Computed values

compound; space group; case; functional; result
Pb2Sb2S3Po2; No. 164; -; N12-SX; theoretical minimum vertical band gap 0.495 eV
C8H12O4; P-1; at 4 GPa; HSE06+D3(BJ); "theoretical minimum vertical band gap 4.956 eV; directionally averaged hole effective mass (harmonic mean) 1.931 m₀"